Simulation summary

crystal & symmetry & method & bulk modulus B0 [GPa] \\
\hline
K2PdF3Br & Amm2 & SevenNet-l3i5 (machine-learned potential) & 17 \\
MnFeCo4Ni4 & Pmm2 & SevenNet-0 (machine-learned potential) & 150 \\
RbKAu2S2 & Amm2 & SevenNet-0 (machine-learned potential) & 9 \\
MoCoNi2 & I4/mmm & DFT-PBEsol & 270 \\